DFT results

crystal, case, functional, remark, result
gaseous Ta(O)H(OiPr)2, name: hydridodiisopropoxooxotantalum, r2SCAN-D4//ωB97X-D3(BJ), not checked against measurements, vertical ionisation energy (VIE) 9.52 eV; IP_ad (cation rearranges during geometry optimization) 7.26 eV
gas-phase dissociative ionization e⁻ + BBr3(SMe2) → BBr2(SMe2) + Br⁺ + 2 e⁻, -, B2GP-PLYP-D3(BJ)//ωB97X-D3(BJ), not checked against measurements, minimum energy thermochemically required for the reaction at 0 K 15.60 eV
the gas-phase dissociative electron attachment e⁻ + MoMe → Mo⁻ + CH3, -, B2GP-PLYP-D3(BJ)//ωB97X-D3(BJ), not checked against measurements, minimum energy thermochemically required for the reaction at 0 K 1.53 eV
3C-SiC (F-43m) at a substitutional N doping level of 7.6×10²⁰/cm³ (1.56% of C sites), "periodic array of neutral dopants, at the undoped r2SCAN lattice, no spin-orbit coupling", HSE06 on r2SCAN geometries, not checked against measurements, "EF relative to the CB edge (undoped host, rigid bands, equal number of added electrons) 0.431 eV; DOS(EF) of the pristine host under equivalent rigid-band electron doping 2.8e+21 per eV per cm³"
a-Al2O3 (7.2 OH/nm²), "reaction Mo(MeCp)(CO)2(NO) → Mo(MeCp)(CO)(NO)* + CO (Mo(MeCp)(CO)2(NO) = dicarbonyl(methylcyclopentadienyl)(nitrosyl)molybdenum) at a full inhibitor layer of acetylacetone (enol) (bound by Hacac + OH* → C5H7O2* + H2O; 3.6 per nm²), less one molecule per cell,, 1.11 nm² cell, gas at 10 Pa", transition-state theory on r2SCAN+rVV10, not checked against measurements; one patch of a glass that a learned potential made; the slab has a lower form; with estimated vibrations, "log10 of the attempt frequency for reaction from the adsorbed state in s⁻¹ at 250 °C 11.3; lg(k/s⁻¹) for the reaction starting from the adsorbed state, 250 °C -8.5"
"(Gd, Nb) co-doped monoclinic HfO2 (P21/c) with 3.12% Gd and 3.12% Nb on the cation sites", "stress-free, one quasi-random Hf30GdNbO64 cell", r2SCAN+rVV10, -, Bader charge of Gd (average) 2.19 e; Bader charge of Hf (average) 2.72 e; Bader charge of Nb (average) 2.88 e; Bader charge of O (average) -1.36 e
S-atom loss on electron ionization of gaseous WSCl2 (products: WCl2⁺ + S + 2 e⁻), -, r2SCAN-D4//ωB97X-D3(BJ), not checked against measurements; a ground state's spin is unsure, minimum energy thermochemically required for the reaction at 0 K 13.65 eV
one bromine atom incorporated on the silicon sublattice in the outermost plane of the silicon-terminated (011) face of PtSi, "axes b < a < c, Br relaxes off the site", RPBE on rescaled rev-vdW-DF2 geometries, "the same calculation in rev-vdW-DF2 missed its lab check on pure metals; metastable, as the impurity lies lower away from the site", "Br-for-Si substitutional energy with μ(Br) = E(HBr, gas) − ½E(H2, gas) and μ(Si) = E(solid Si) per atom -0.10 eV; segregation energy ΔE_seg referenced to a like site 5.1 Å beneath the surface (negative values favour this site) -3.75 eV"
Pca21-phase Hf0.5Zr0.5O2 doped with 12.5% La and 6.25% Ce (cation-site basis) and containing 3.12% compensating O vacancies (O-site basis), "stress-free, one quasi-random Hf13Zr13La4Ce2O62 cell", HSE06, not checked against measurements; the polar phase is strongly distorted, a-axis lattice constant 5.286 Å; b-axis lattice parameter 5.171 Å; lattice parameter c 5.176 Å
bare Mo(110), "reaction MoCl5 → MoCl4* + Cl* at a full inhibitor layer of benzaldehyde (bound by benzaldehyde → C7H5O* + ½ H2; 2.0 per nm²), 1.54 nm² cell, gas at 10 Pa", transition-state theory on r2SCAN+rVV10, "not checked against measurements; an upper limit; the inhibitors move aside, over an unknown barrier; with estimated vibrations", log10 γ (γ = reaction probability per collision) at 400 °C 0.0
gas-phase dissociative ionization e⁻ + SnCl2(OEt) → SnCl2 + OEt⁺ (rearranged) + 2 e⁻, -, PBE0-D3(BJ)//ωB97X-D3(BJ), not checked against measurements, minimum energy thermochemically required for the reaction at 0 K 7.64 eV
gas-phase reaction Hf(NHtBu)4 → Hf(NH2)(NHtBu)3 + Me2C=CH2, -, ωB97M-V//PBE0-D3(BJ), not checked against measurements, "heat of reaction at 298 K (ΔH, negative if exothermic) 67.8 kJ mol⁻¹; ΔG (298 K, 1 bar) 5 kJ mol⁻¹; ΔG (500 K, 1 bar) -41 kJ mol⁻¹; ΔG (700 K, 1 bar) -87 kJ mol⁻¹"